Simulation summary

RPBE//rev-vdW-DF2 predicts that the dissociation of Al(N(CH$_3$)$_2$)(CH$_3$O)* into Al(CH$_3$O)* and N(CH$_3$)$_2$* on Al-terminated Al$_3$Ta(110) (remark: this method puts whole depositions too far uphill) has a reaction energy with each species adsorbed separately of 0.51 eV.
rev-vdW-DF2 predicts that ZnCl$_2$(a) → ZnCl(a) + Cl(a) on the Cu(111) facet (remark: this method puts whole depositions too far uphill) has a reaction energy with each species adsorbed separately of -0.30 eV.
RPBE//rev-vdW-DF2 predicts that the reaction NH3* + I* → NH2* + HI* on Al-terminated Al3Ti(110) (remark: not checked against measurements) has a reaction energy with each species adsorbed separately of 1.12 eV.
r2SCAN+rVV10//rev-vdW-DF2 gives the reaction Mo(CH2CHCH2)* + O* → Mo(CH2CCH2)* + OH* on Mo(111) (remark: this method puts whole depositions too far uphill) a reaction energy with each species adsorbed separately of 0.52 eV.
rev-vdW-DF2 gives acetylacetonate release Rh(C$_2$H$_4$)(acac)* → Rh(C$_2$H$_4$)* + acac* on rhodium (211) (acac: acetylacetonate) (remark: this method puts whole depositions too far uphill) a reaction energy with each species adsorbed separately of -0.33 eV.
rev-vdW-DF2//r2SCAN+rVV10 gives the etch step ClF3(g) → ClF (near the surface, with no covalent bond to it) + F (on 1 Hf) + F (on 1 O) (ClF3 breaking its Cl-F bond) on pristine amorphous HfO$_2$ surface (surface unit cell of 1.19 nm²) (remark: not checked against measurements; one patch of a glass that a learned potential made) a ΔE from the separated reactants to the product of -2.00 eV.
r2SCAN+rVV10//rev-vdW-DF2 predicts that the reaction PF2* → PF* + F* on Ir(111) (remark: not checked against measurements) has a reaction energy with each species adsorbed separately of 0.55 eV.
optB88-vdW//rev-vdW-DF2 gives Ir(CH$_3$)(CO)$_3$(ads) → Ir(CO)$_3$(ads) + CH$_3$(ads) on mixed-terminated (Al/Ir) IrAl(110) (remark: this method puts whole depositions too far uphill) a reaction energy with each species adsorbed separately of -0.16 eV.
RPBE//rev-vdW-DF2 predicts that the reaction C2H6* → 2 CH3* on Al-terminated θ-CuAl2(001) (remark: not checked against measurements) has a reaction energy with each species adsorbed separately of -0.06 eV.
optB88-vdW//rev-vdW-DF2 gives the step in which adsorbed CH$_2$CN and adsorbed O react to give adsorbed CHCN and adsorbed OH on Ni(111) (remark: not checked against measurements) a reaction energy with each species adsorbed separately of 0.36 eV.
rev-vdW-DF2 predicts that the conversion of RhCl(PF3)2* + SiH3* to Rh(PF3)2* + SiH3Cl* on the Si-terminated (011) slab of RhSi in the MnP structure (unit cell with b < a < c) (remark: this method puts whole depositions too far uphill) has a reaction energy with each species adsorbed separately of 0.55 eV.
RPBE//rev-vdW-DF2 predicts that the reaction CH2C(O)CHCC* → CCCHCO* + CH2* on Ru(10-11) (remark: not checked against measurements) has a reaction energy with each species adsorbed separately of 0.09 eV.
ωB97M-V//r2SCAN+rVV10 predicts that the reaction aniline → C6H7N(H)* (in which the surface's O-H bond parts, with what it took from the surface in brackets) on amorphous WO$_3$ with 4.1 OH/nm² (model of the native oxide on W) (1.46 nm² surface unit cell) (remark: not checked against measurements; one patch of a glass that a learned potential made) has an E(adsorbed products) − E(separated reactants) of -1.31 eV.
HSE06-D3(BJ)//r2SCAN+rVV10 gives the reaction O-Zr(NMe2)3* + H2O → O-Zr(NMe2)2(OH)* + HNMe2 (co-reactant's ligand exchange; following O-H* + Zr(NMe2)4 → O-Zr(NMe2)3* + HNMe2; the grafted Zr is bonded to one O and one OH of the surface) on α-cristobalite SiO$_2$(101) surface with a single-silanol density of 4.9 nm⁻² (surface cell area 1.63 nm²) (remark: not checked against measurements; other bonds change too; the starting surface has a lower form) an E$_{rxn}$ (separated products vs. separated reactants) of -1.35 eV and a product-complex energy relative to the separated reactants (products adsorbed, not yet desorbed) of -1.36 eV.
PBE0-D3(BJ) on r2SCAN+rVV10 geometries predicts that the reaction Ca-O + H2O → Ca-OH + H-O of one molecule with one Ca-O bond in amorphous CaMgSi2O6 (lowest found in a search over such bonds) (remark: the same calculation in r2SCAN+rVV10 missed its lab check on reaction energies; a learned potential made the glass; the search is unsure in glasses with a metal) has an energy change on reaction, starting from the free gas and the gas-free glass (negative when favoured) of -1.07 eV.
optB88-vdW//r2SCAN+rVV10 predicts that the reaction [C4H7O2]* + MoO2Cl2 → Cl* + [C4H7O2]MoO2Cl at a full inhibitor layer of butanoic acid (bound by nPrCOOH + NH2* → C4H7O2* + NH3; 4.3 per nm²), less one molecule per cell, on a-Si$_3$N$_4$ with 4.3 NH$_2$/nm² and 4.3 NH/nm² (1.16 nm² surface unit cell) (remark: not checked against measurements; its edge-sharing tetrahedra may be unusually reactive; one patch of a glass that a learned potential made; the slab has a lower form) has an E(adsorbed products) − E(separated reactants) of -0.25 eV and a reaction energy including product desorption, relative to the separated reactants of 0.78 eV.
optB88-vdW//rev-vdW-DF2 predicts that the reaction Al(C2H5)2(MeCp)* → Al(C2H5)2* + (MeCp)* on Al/Sc-terminated Al3Sc(111) (remark: this method puts whole depositions too far uphill) has a reaction energy with each species adsorbed separately of -0.87 eV.
r2SCAN on r2SCAN+rVV10 geometries predicts that the reaction Al-N + H2O → Al-OH + H-N of one molecule with one Al-N bond in AlN in non-crystalline form (one Al–N bond (1.86 Å, chosen for a low saddle-point energy), Al under attack 4-fold coordinated by N, leaving N 4-fold by Al at 86°, 107° and 162° to the bond) (remark: the same calculation in r2SCAN+rVV10 missed its lab check on reaction energies; a learned potential made the glass; other bonds change too; the search is unsure in glasses with a metal; the molecule falls apart with no barrier; the attacked bond doesn't fully break) has an energy change on reaction, starting from the free gas and the gas-free glass (negative when favoured) of -1.36 eV.
rev-vdW-DF2 gives dissociation of adsorbed RuO$_3$ into RuO$_2$* and O* on Al-terminated RuAl(100) (remark: this method puts whole depositions too far uphill) a reaction energy with each species adsorbed separately of -0.87 eV.
RPBE//rev-vdW-DF2 gives hydrogen loss from adsorbed CH$_2$N (CH$_2$N* → HCN* + H*) on the Si/Ti-terminated C54-TiSi$_2$(131) slab with bulk axes a < b < c (remark: not checked against measurements; the surface itself rearranges) a reaction energy with each species adsorbed separately of 0.81 eV.
r2SCAN on r2SCAN+rVV10 geometries gives the reaction Si-CH3 + HF → Si-F + CH4 of one molecule with one Si-CH3 bond in OSG (SiCOH) with two methyl groups per three Si atoms (modeled as Si$_{27}$C$_{18}$O$_{45}$H$_{54}$) (site selected for a low-lying product state, Si–C distance 1.84 Å, first shell of 3 O and 1 C for the attacked Si, 3 H and 1 Si for the leaving C, Si–C–neighbor angles 107°, 112°, 113°) (remark: the same calculation in r2SCAN+rVV10 missed its lab check on reaction energies; the glass is a bond-switching model) a reaction energy (relative to the gas-phase molecule and pristine glass, by-product in the gas phase, negative if exothermic) of -1.86 eV.
rev-vdW-DF2//r2SCAN+rVV10 predicts that the reaction [C4H9S]* + Ti(NMe2)4 → NMe2* + [C4H9S]Ti(NMe2)3 (Ti(NMe2)4 = tetrakis(dimethylamido)titanium) at a full inhibitor layer of butanethiol (bound by BuSH + OH* → C4H9S* + H2O; 2.7 per nm²), less one molecule per cell, on amorphous TiO2 with 4.1 OH per nm² (1.46 nm² cell) (remark: not checked against measurements; one patch of a glass that a learned potential made) has a reaction energy including product desorption, relative to the separated reactants of 0.07 eV.
r2SCAN+rVV10//rev-vdW-DF2 gives the surface step Ni(CH$_2$CCH$_2$)(ads) → Ni(ads) + CH$_2$CCH$_2$(ads) on NiSi$_2$(111) with Si termination (remark: this method puts whole depositions too far uphill) a reaction energy with each species adsorbed separately of -0.42 eV.
optB88-vdW//rev-vdW-DF2 predicts that the surface reaction Mo(NH)(OH)Cl(ads) → Mo(OH)Cl(ads) + NH(ads) on Mo/N-terminated β-Mo$_2$N(001) (remark: this method puts whole depositions too far uphill) has a reaction energy with each species adsorbed separately of -0.04 eV.